Compound  Symmetry  Method  Result
Pt2NiIn  P4/mmm  DFT-r2SCAN  formation energy -0.36 eV per atom
MnCo2Ga3  P4/mmm, no. 123  DFT-r2SCAN  formation energy -0.17 eV per atom
V2MoO7  P21  r²SCAN+U+rVV10  volume 10.5 Å³ per atom
CaLa2IrO6  C2/m, no. 12  DFT-r2SCAN  magnetisation 0.00 T; lead of parallel spins over the best other order -5 meV per magnetic atom
CoPd5CuGaS2  I-4m2  DFT-r2SCAN  bulk modulus 136 GPa
GdY3RuI5  P1  DFT-HSE06  computed band gap 0.00 eV
LiAgAl2S4  Pc  r²SCANh  net magnetic moment 0.00 μB per atom
Ca2LuY2Co5C5  P42/mmc  DFT-r2SCAN  formation energy -0.20 eV per atom